Within PET-MAD-S 1.6 (machine-learned potential), CsKAu2F8 [Imm2] is found to have an energy of formation of -1.95 eV/atom.
In₃GaAsPSb₂ [Cm] was studied in DFT-r2SCAN, where its energy of formation equals -0.29 eV/atom.